{"compound": "cubic TiRuAl2 intermetallic", "space_group": "F-43m, No. 216", "system": "+2.25% (111) biaxial strain, out-of-plane dimension fixed", "method": "GW (G0W0@HSE06)", "computed smallest direct gap [eV]": 0.554}